Calculations on a surface Hf atom (bonded to 5 O, and to Cl of the adsorbate; 0.9 Å below the adsorbate-free surface's top heavy atom) beside intact adsorbed TaCl5 on clean monoclinic HfO<sub>2</sub>(001) slab (θ = 0.95 nm⁻²) with r²SCAN+rVV10 (remark: the surface is metastable, as it has a lower form; at best metastable, as a reacted form is lower) yield a minimum Hf–O bond length of 1.98 angstrom, a maximum Hf–O bond length of 2.28 angstrom and a r(Hf_surf–Cl_ads) of 2.80 angstrom.